{"formula": "AsFeLi", "sg": "P4/nmm", "xc": "DFT (r2SCAN)", "one-dimensional rms displacement of Li atoms at 0 K [Å]": 0.098, "one-dimensional rms displacement of Fe atoms at 0 K [Å]": 0.043, "one-dimensional rms displacement of As atoms at 0 K [Å]": 0.041}